According to r2SCAN+U+rVV10, KTiSn2Cl8 (space group P2/m) has an E_form of -1.52 eV atom⁻¹.
According to r²SCAN, TiPtZn (space group P-3m1) has an E_form of -0.78 eV atom⁻¹.